Computed values

formula	space group	case	theory	ZT_max (n-type, T = 600 K, κ_ph scaled from 300 K)
Li2GeTe3	Cmc21	-	derived from AMSET without the carriers' screening of phonons (r²SCAN's bands fitted to HSE06's, with spin-orbit coupling), and from the phonons' Boltzmann equation (r²SCAN)	0.655
Cu2MgSnS4	P-42m	-	derived from AMSET without the carriers' screening of phonons (r²SCAN's bands fitted to HSE06's, with spin-orbit coupling), and from the phonons' Boltzmann equation (r²SCAN)	0.254
InMg2AgSe4	Pmn2_1	temperature: 300	derived from AMSET without the carriers' screening of phonons (r²SCAN's bands fitted to HSE06's, with spin-orbit coupling), and from the phonons' Boltzmann equation (r²SCAN+rVV10)	0.245
CdCu2SiTe2S2	Fmm2	-	derived from AMSET without the carriers' screening of phonons (r²SCAN's bands fitted to HSE06's, with spin-orbit coupling), and from the phonons' Boltzmann equation (r²SCAN+rVV10)	0.406
ScCuBa2O4	P4/mmm	-	derived from AMSET without the carriers' screening of phonons (r²SCAN's bands fitted to HSE06's, with spin-orbit coupling), and from the phonons' Boltzmann equation (r²SCAN+U+rVV10)	0.081
CuAu-ordered CuInS2	P-4m2	-	derived from AMSET without the carriers' screening of phonons (r²SCAN's bands fitted to HSE06's, with spin-orbit coupling), and from the phonons' Boltzmann equation (r²SCAN)	0.097
ZnSr2S3	Pnma	-	derived from AMSET without the carriers' screening of phonons (r²SCAN's bands fitted to HSE06's, with spin-orbit coupling), and from the phonons' Boltzmann equation (r²SCAN+rVV10)	0.111
Cu2BaO2	I4_1/amd	-	derived from AMSET without the carriers' screening of phonons (r²SCAN's bands fitted to HSE06's, with spin-orbit coupling), and from the phonons' Boltzmann equation (r²SCAN+U)	0.102
Zn5Te4S	I-4	temperature: 300	derived from AMSET without the carriers' screening of phonons (r²SCAN's bands fitted to HSE06's, with spin-orbit coupling), and from the phonons' Boltzmann equation (r²SCAN+rVV10)	0.067
SrP2	P2_1/c	-	derived from AMSET without the carriers' screening of phonons (r²SCAN's bands fitted to HSE06's, with spin-orbit coupling), and from the phonons' Boltzmann equation (r²SCAN)	0.282
zinc blende AlAs	F-43m	-	derived from AMSET without the carriers' screening of phonons (r²SCAN's bands fitted to HSE06's, with spin-orbit coupling), and from the phonons' Boltzmann equation (r²SCAN)	0.0351
AlGeTe3	P-31m	-	derived from AMSET without the carriers' screening of phonons (r²SCAN's bands fitted to HSE06's, with spin-orbit coupling), and from the phonons' Boltzmann equation (r²SCAN+rVV10)	0.784
Cd3Te2S	P3m1	-	derived from AMSET without the carriers' screening of phonons (r²SCAN's bands fitted to HSE06's, with spin-orbit coupling), and from the phonons' Boltzmann equation (r²SCAN)	0.133
Ga2Ag2SeS3	C2	-	derived from AMSET without the carriers' screening of phonons (r²SCAN's bands fitted to HSE06's, with spin-orbit coupling), and from the phonons' Boltzmann equation (r²SCAN)	0.488
Sr3P14	P2_1/c	-	derived from AMSET without the carriers' screening of phonons (r²SCAN's bands fitted to HSE06's, with spin-orbit coupling), and from the phonons' Boltzmann equation (r²SCAN)	0.916
ZnMg2S3	Cmc2_1	temperature: 300	derived from AMSET without the carriers' screening of phonons (r²SCAN's bands fitted to HSE06's, with spin-orbit coupling), and from the phonons' Boltzmann equation (r²SCAN+rVV10)	0.026
Cu2MgSiS4	Pmn21	-	derived from AMSET without the carriers' screening of phonons (r²SCAN's bands fitted to HSE06's, with spin-orbit coupling), and from the phonons' Boltzmann equation (r²SCAN+rVV10)	0.17
ZnHg2Te2S	Cmc2_1	-	derived from AMSET without the carriers' screening of phonons (r²SCAN's bands fitted to HSE06's, with spin-orbit coupling), and from the phonons' Boltzmann equation (r²SCAN+rVV10)	0.604
MgP2	I4_122	-	derived from AMSET without the carriers' screening of phonons (r²SCAN's bands fitted to HSE06's, with spin-orbit coupling), and from the phonons' Boltzmann equation (r²SCAN)	0.131
B3 BeTe	-	temperature: 300	derived from AMSET without the carriers' screening of phonons (r²SCAN's bands fitted to HSE06's, with spin-orbit coupling), and from the phonons' Boltzmann equation (r²SCAN+rVV10)	0.0468
AlGaCu2S4	I-4	-	derived from AMSET without the carriers' screening of phonons (r²SCAN's bands fitted to HSE06's, with spin-orbit coupling), and from the phonons' Boltzmann equation (r²SCAN)	0.086
ZnMg3S4	P-43m	-	derived from AMSET without the carriers' screening of phonons (r²SCAN's bands fitted to HSE06's, with spin-orbit coupling), and from the phonons' Boltzmann equation (r²SCAN)	0.0199
ε-InSe	P-6m2	-	derived from AMSET without the carriers' screening of phonons (r²SCAN's bands fitted to HSE06's, with spin-orbit coupling), and from the phonons' Boltzmann equation (r²SCAN+rVV10)	0.084
ZnInPS	R3m	-	derived from AMSET without the carriers' screening of phonons (r²SCAN's bands fitted to HSE06's, with spin-orbit coupling), and from the phonons' Boltzmann equation (r²SCAN)	0.0483
GaInZn2O5	P6_3/mmc	-	derived from AMSET without the carriers' screening of phonons (r²SCAN's bands fitted to HSE06's, with spin-orbit coupling), and from the phonons' Boltzmann equation (r²SCAN)	0.013
Hf2N2S	Immm	-	derived from AMSET without the carriers' screening of phonons (r²SCAN's bands fitted to HSE06's, with spin-orbit coupling), and from the phonons' Boltzmann equation (r²SCAN+rVV10)	0.121
SiTeS	P-1	temperature: 600, bands: hse06, carriers: electrons, doping: 19	derived from AMSET without the carriers' screening of phonons (r²SCAN's bands fitted to HSE06's, with spin-orbit coupling), and from the phonons' Boltzmann equation (r²SCAN+rVV10)	0.425
GaCuSeS	I2_12_12_1	-	derived from AMSET without the carriers' screening of phonons (r²SCAN's bands fitted to HSE06's, with spin-orbit coupling), and from the phonons' Boltzmann equation (r²SCAN)	0.116
wurtz-stannite GaCd2AgS4	-	-	derived from AMSET without the carriers' screening of phonons (r²SCAN's bands fitted to HSE06's, with spin-orbit coupling), and from the phonons' Boltzmann equation (r²SCAN)	0.204
Cd2HgTe3	Cc	-	derived from AMSET without the carriers' screening of phonons (r²SCAN's bands fitted to HSE06's, with spin-orbit coupling), and from the phonons' Boltzmann equation (r²SCAN+rVV10)	0.51
CdMgSi2P4	I-4	-	derived from AMSET without the carriers' screening of phonons (r²SCAN's bands fitted to HSE06's, with spin-orbit coupling), and from the phonons' Boltzmann equation (r²SCAN)	0.137
In4Se3	Pnnm	-	derived from AMSET without the carriers' screening of phonons (r²SCAN's bands fitted to HSE06's, with spin-orbit coupling), and from the phonons' Boltzmann equation (r²SCAN+rVV10)	0.588